We ran r2SCAN on triclinic ordered MgAg2SiSe2.5S1.5 [P1, triclinic] and found that its K0 is 53 GPa.